With RPBE ΔSCF on r2SCAN+rVV10 geometries, we obtain for a surface W atom (bonded to 10 W, and to 3 C of the adsorbate; level with the adsorbate-free surface's top heavy atom) beside reacted thiophene (split into C4H4 (on W) and S (on W)) on bare W(110) surface (0.88 nm⁻² coverage) (remark: its lab check passed, but had no case like this; other products may be lower) a W 4f7/2 core-electron binding energy (CEBE) from E<sub>F</sub> on a scale anchored to one measured line of 31.21 eV and a W 4f7/2 relative binding energy (substrate line set to zero) of -0.19 eV.